Computed values

| formula | symmetry | case | theory | remark | result |
|---|---|---|---|---|---|
| TiVMnFe | #99 | - | GGA-PBEsol | - | Fermi velocity averaged over the Fermi surface 3.518 10⁵ m/s |
| Hf4Cr3N7 | #12 | - | AM05 | - | DOS near EF (about ±0.4 eV) 0.342 states/eV per atom; spin polarization near the Fermi level -3.79 %; maximum local spin moment 2.215 μB |
| WTe2 | - | sheet, -1.6% uniaxial strain in its plane, at right angles to a shortest lattice vector | r2SCAN meta-GGA | - | electron affinity χ 3.41 eV |
| ordered Sn0.5Si0.5O2 | #164 | - | GGA-PBE | doubtful | lattice parameter c 9.916 angstrom; avg. NN distance at the Sn site (4 neighbors) 1.885 angstrom |
| Sc2In3AlN6 | #69 | Fmmm order with 67% unlike pairs | r2SCAN meta-GGA | - | energy relative to the ordered Pmmm structure -2.497 meV per atom |
| KGdCr2O6 | #123 | -4.5% biaxial strain in the (001) plane, other dimensions held | GGA-PBE | - | mean distance to the closest neighbouring atom 1.988 angstrom; shortest Cr–X distance (X in the first shell) 1.801 angstrom; distance from chromium to the furthest atom in its first coordination sphere 1.924 angstrom |
| Ba2BiSbO6 | Fm-3m | -1.2% biaxial strain in the (001) plane | r2SCAN meta-GGA | - | direction-averaged hole mass mh (harmonic mean) 0.625 mₑ; E_strained − E_unstrained 4.718 meV per atom; mean biaxial stress (tension positive) -3.793 GPa |
| K2Se3 | Cmc21 | - | HSE06@PBE | - | theoretical Eg (direct) 1.397 eV |
| SnMgSiGeN4 | #8 | - | mBJ | doubtful | direction-averaged hole mass mh (harmonic mean) 0.726 mₑ |
| GaAlO3 | Cm | - | PBE+D3(BJ) | - | electron effective mass 0.31 mₑ |
| ordered Ge0.25Si0.75 | #160 | +1.2% uniaxial strain along [0001] | GGA-PBEsol | - | lattice constant a 3.873 angstrom; lattice parameter c 76.89 angstrom; ρ_calc 3.130 g/cm³; mean distance to the closest neighbouring atom 2.372 angstrom; shortest Si–X distance (X in the first shell) 2.360 angstrom; distance from silicon to the furthest atom in its first coordination sphere 2.420 angstrom |
| CdHgSSe | #156 | - | GGA-PBEsol | without LO-TO splitting | highest optical phonon frequency at Γ 256 cm-1 |
| ordered Cd0.5Zn0.5Se | #156 | - | PBE+D3 | - | E_form -0.58 eV per atom |
| MoS2 | - | sheet, +0.5% uniaxial strain along a shortest lattice vector | PBE0@PBE | - | theoretical Eg (direct) 2.807 eV |
| MoReS2Se2 | #187 | - | DFT-LDA | doubtful: it includes the strain energy of another functional's geometry | E_form -0.61 eV per atom |
| Ga2NP | #156 | +2% biaxial strain in the (0001) plane | PET-OMAD-S (machine-learned potential) | - | E_strained − E_unstrained 8.057 meV per atom; mean biaxial stress (tension positive) 4.119 GPa |
| AlBiFe2O6 | R3 | on the lattice of ScBiFe2O6 | revTPSS | - | magnetic moment 0.00 μB per atom |
| LaScO3 | #156 | - | SevenNet-l3i5 (machine-learned potential) | - | lowest optical phonon frequency at Γ (imaginary shown as negative) 118.0 cm-1 |
| GaTaCGe | #156 | at 1.5 GPa | r2SCAN meta-GGA | - | DOS near EF (about ±0.2 eV) 0.352 states/eV per atom |
| ordered Ge1.5Si1.5N4 | #146 | - | PET-OMat-S (machine-learned potential) | - | C44 108.2 GPa; ν_VRH 0.263; theoretical Vickers hardness (Hv, empirical model) 18.39 GPa; isotropic aggregate VP 9.078 km s⁻¹; polycrystalline transverse sound velocity 5.144 km s⁻¹; elastic Debye temperature θD 773.5 K |
| Y5Pb3 | P63/mcm | +3% biaxial strain in the (10-10) plane, other dimensions held | r2SCAN meta-GGA | - | DOS near EF (about ±0.4 eV) 0.598 states/eV per atom; E_strained − E_unstrained 22.22 meV per atom; mean biaxial stress (tension positive) 3.806 GPa |
| Fe5CoNi2B8 | #6 | - | MACE-MPA-0 (machine-learned potential) | - | bulk modulus B 248 GPa |
| Mo3ReS5Se3 | Pm | +2% uniaxial strain along [010] | GFN1-xTB (tight binding) | doubtful: it relaxed to a cell whose proportions differ from the given one's by over 8% | theoretical energy band gap 0.00 eV |
| Ag9InSnSb | #99 | +1.6% uniaxial strain along [110] | SevenNet-l3i5 (machine-learned potential) | - | E_strained − E_unstrained 0.422 meV per atom; stress along the uniaxial loading direction (positive for tension) 0.420 GPa |